1. NaTaS2 in P63/mmc: r²SCAN ρ_calc 6.30 g/cc, energy relative to competing phases -35 meV/atom, atomisation energy per atom 5.11 eV/atom
2. Cu6GaO8 in Immm: r2SCAN+U+rVV10 ρ_calc 5.26 g/cc, energy relative to competing phases 117 meV/atom
3. Co5Rh6Si in P4/mmm: r²SCAN ρ_calc 10.13 g/cc, energy relative to competing phases 59 meV/atom, atomisation energy per atom 5.23 eV/atom, DOS at the Fermi level 0.56 per eV per atom
4. palmierite-type Ba3Nb2O8 in R-3m: PBEsol ρ_calc 5.46 g/cc, energy relative to competing phases 41 meV/atom
5. Ba20OTe19 in P-1: r2SCAN+rVV10 ρ_calc 5.03 g/cc, energy relative to competing phases 39 meV/atom, atomisation energy per atom 4.49 eV/atom
6. RaCO3 in P21/m: r2SCAN+rVV10 ρ_calc 5.72 g/cc, energy relative to competing phases 17 meV/atom, atomisation energy per atom 5.97 eV/atom
7. Ac3Sb2N in Pnma: r2SCAN+rVV10 ρ_calc 7.69 g/cc, energy relative to competing phases -14 meV/atom, atomisation energy per atom 5.12 eV/atom
8. ordered In0.25Ga0.75BO3 in R32: r2SCAN+rVV10 ρ_calc 4.98 g/cc, energy relative to competing phases 38 meV/atom, atomisation energy per atom 5.91 eV/atom
9. Ti2FeAl3 in R-3m: r²SCAN ρ_calc 4.27 g/cc, energy relative to competing phases 45 meV/atom, atomisation energy per atom 4.51 eV/atom, DOS at the Fermi level 0.76 per eV per atom
10. Y3Bi5O12 in I-43m: r²SCAN ρ_calc 7.53 g/cc, energy relative to competing phases -26 meV/atom, atomisation energy per atom 5.17 eV/atom
11. K12BaY13BiS25 in P1: r²SCAN ρ_calc 3.36 g/cc, energy relative to competing phases 21 meV/atom, atomisation energy per atom 4.86 eV/atom
12. SrAs2O6 in P-31m: SCAN ρ_calc 4.97 g/cc
13. VS in P1: r²SCAN ρ_calc 4.26 g/cc, energy relative to competing phases 263 meV/atom, atomisation energy per atom 4.87 eV/atom [lab value: VS (hexagonal, P63/mmc): density = 4.89 g/cm³ (theoretical density)]
14. MgCdTe2 in P-4m2: r²SCAN ρ_calc 4.72 g/cc, energy relative to competing phases 3 meV/atom, atomisation energy per atom 2.64 eV/atom
15. CsRb3InHf2ZrSbO12 in P3m1: PBEsol ρ_calc 6.95 g/cc, energy relative to competing phases 32 meV/atom
16. Cd3InSbTe3 in R3m: r2SCAN+rVV10 ρ_calc 5.71 g/cc, energy relative to competing phases 44 meV/atom, atomisation energy per atom 2.51 eV/atom
17. La25Ti in P63/m: r²SCAN ρ_calc 6.07 g/cc, atomisation energy per atom 3.94 eV/atom, DOS at the Fermi level 1.17 per eV per atom
18. V2W10N13 in Pmm2: r²SCAN ρ_calc 12.84 g/cc, energy relative to competing phases 72 meV/atom, atomisation energy per atom 6.62 eV/atom, DOS at the Fermi level 0.25 per eV per atom
19. La2NiGa2 in Cmcm: r²SCAN ρ_calc 6.79 g/cc, energy relative to competing phases 74 meV/atom, atomisation energy per atom 4.21 eV/atom, DOS at the Fermi level 0.61 per eV per atom
20. Ca7PbNb8F48 in R3m: r²SCAN ρ_calc 2.92 g/cc, energy relative to competing phases 38 meV/atom, atomisation energy per atom 5.27 eV/atom
21. Bi5NiPd10Te7 in P3m1: r²SCAN ρ_calc 9.87 g/cc, energy relative to competing phases 22 meV/atom, atomisation energy per atom 3.50 eV/atom, DOS at the Fermi level 0.46 per eV per atom
22. Cs2Sr2TiTa2O10 in Fmm2: r²SCAN ρ_calc 6.58 g/cc, energy relative to competing phases 2 meV/atom, atomisation energy per atom 6.28 eV/atom
23. VFeRuAl in P4/nmm: r²SCAN ρ_calc 7.51 g/cc, energy relative to competing phases 39 meV/atom, atomisation energy per atom 5.27 eV/atom, DOS at the Fermi level 0.44 per eV per atom
24. CdF2·2H2O in P42/nmc: r2SCAN+rVV10 ρ_calc 3.81 g/cc, atomisation energy per atom 3.54 eV/atom
25. Zr2InSn3 in C2: r²SCAN ρ_calc 7.90 g/cc, energy relative to competing phases 41 meV/atom, atomisation energy per atom 4.32 eV/atom, DOS at the Fermi level 0.50 per eV per atom
26. PdSb18Te9 in P2/m: r2SCAN+rVV10 ρ_calc 6.54 g/cc, energy relative to competing phases 51 meV/atom, atomisation energy per atom 2.82 eV/atom, DOS at the Fermi level 0.06 per eV per atom
27. ScNb2Os4Al in P4/mmm: r²SCAN ρ_calc 13.65 g/cc, energy relative to competing phases 18 meV/atom, atomisation energy per atom 7.14 eV/atom, DOS at the Fermi level 0.08 per eV per atom
28. RhAuIn3 in P3m1: r²SCAN ρ_calc 10.47 g/cc, energy relative to competing phases 10 meV/atom, atomisation energy per atom 3.60 eV/atom, DOS at the Fermi level 0.24 per eV per atom
29. Ba2CuO(PO4) in Pbcm: r²SCAN ρ_calc 4.91 g/cc, energy relative to competing phases 95 meV/atom, atomisation energy per atom 5.44 eV/atom
30. K6LiMg4AlSb2As4 in C222: r2SCAN+rVV10 ρ_calc 3.06 g/cc, energy relative to competing phases 22 meV/atom, atomisation energy per atom 2.78 eV/atom
31. In2Ga4O9 in P63/mcm: r²SCAN ρ_calc 6.55 g/cc, energy relative to competing phases 25 meV/atom, atomisation energy per atom 4.77 eV/atom
32. NbBr2 in I4/m: optB86b-vdW ρ_calc 4.83 g/cc, energy relative to competing phases 129 meV/atom, DOS at the Fermi level 0.42 per eV per atom